La2MoO6 in I41/acd by the study of doping limits (r²SCAN, against HSE06's band edges) => CBM energy minus n-type Fermi-level pinning energy 0.22 eV
BaNb7O9 in P4/mmm, (001) surface by r2SCAN => E_surf 1.10 J m-2
AlBeLuO4 in Pnma by PBEsol => crystal density 6.46 g cm⁻³, E_hull (compound itself excluded from the hull) 29 meV/atom
cadmium metaarsenate in P-31m by r²SCAN+rVV10 => computed min. direct gap 3.48 eV
CaMg7O8 (110) in Fm-3m by r2SCAN => E_surf 2.71 J m-2
AlGe2Pd8 in Immm by r2SCAN => E_f -0.52 eV atom⁻¹
KRbTe4Tl2 in I422 by r²SCAN+rVV10 => average volume per atom 35.4 Å³/atom
Co8(HPO2Cl)(H2PO2)7Cl8·8H2O in P1 by r²SCAN+U+rVV10 => average volume per atom 11.8 Å³/atom
cupric telluride in P4/nmm by r²SCAN+rVV10 => shear modulus G 15 GPa, Young's modulus E 39 GPa
KDyP2O7·2H2O in P21/c, neutral O vacancy, O-rich by r2SCAN => E_form 3.11 eV
HgMo7N28Si14 in P-6m2 by r2SCAN => net magnetization 0.00 μB/atom
AgAlMgTe4Zn in Pc by HSE06 => computed min. direct gap 2.52 eV, computed band gap with SOC 2.27 eV